First-principles data

## silicon [Fd-3m], Pt substituting for Si at an undissociated screw dislocation, Burgers vector 1/2⟨110⟩, line along ⟨110⟩, core structure: glide set, reconstructed with a double period, one defect per 15.4 Å of line
dielectric-dependent r2SCAN hybrid on r2SCAN geometries results
remark: the same calculation in r2SCAN missed its lab check
defect–dislocation interaction energy at defect charge q = 0, with attraction counted as positive: 1.58 eV

## silicon carbide [F-43m], vacancy on the Si sublattice at the C core of the Lomer edge dislocation, Burgers vector 1/2⟨110⟩, line along ⟨110⟩, glide plane (001), core structure: 5/7 ring, one defect per 12.3 Å of line
HSE06 on r2SCAN geometries results
remark: the same calculation in r2SCAN missed its lab check in Si; the crystal between the cell's cores is strongly sheared; a neighbour fills the vacancy at the core or in the bulk
E_b to the dislocation (E_b > 0 attractive), E_F at midgap, q_core = +1, q_bulk = +2: 2.60 eV
defect–dislocation interaction energy at defect charge q = +2, with attraction counted as positive: 1.81 eV
defect–dislocation interaction energy at defect charge q = +1, with attraction counted as positive: 2.92 eV